Ge₂PtS₂(404̄1) (R3̄) was studied in r²SCAN+rVV10, where its surface energy equals 0.97 J/m2. Within DFT (LDA), Ge₃Y(131) (Cmcm) is found to have a surface energy of 1.09 J/m2. ordered Ga₁.₂₅Al₁.₇₅O₄(011̄5) (R3m) was studied in DFT (r2SCAN), where its surface energy equals 1.18 J/m2. hexagonal Si₂W(101̄2) was studied in DFT (r2SCAN), where its surface energy equals 2.01 J/m2. Nb₆Si₅(101) (Ibam) was studied in DFT (r2SCAN), where its surface energy equals 2.11 J/m2. Within DFT (r2SCAN), Be₃NiTa₂(101̄1) (R3̄m) is found to have a surface energy of 2.79 J/m2. Ag₅InSn(101) (C2/c) was studied in DFT (r2SCAN) (remark: perhaps lowered by a distortion), where its surface energy equals 0.75 J/m2. Within DFT (r2SCAN), Ag₆LiPd(111) (Fm3̄m) is found to have a surface energy of 0.94 J/m2. Within DFT (r2SCAN), Li₂P₂Si(100) (Fdd2) is found to have a surface energy of 0.71 J/m2. The (100) surface of (ClF2)(PF6) (P-1) was studied in r²SCAN+rVV10, where its surface energy equals 0.15 J/m2. The (023) surface of CsHg2Cl5 (P21/m) was studied in r²SCAN+rVV10, where its surface energy equals 0.20 J/m2. Within DFT (r2SCAN), BiCuOSe(100) (P4/nmm) is found to have a surface energy of 0.49 J/m2.